{"compound": "cubic BaVO3", "system": "uniaxially strained by +3% along [111]", "method": "MACE-MPA-0 (machine-learned potential)", "E_strain [meV/atom]": 8.468, "σ_uniaxial (tensile > 0) [GPa]": 6.860}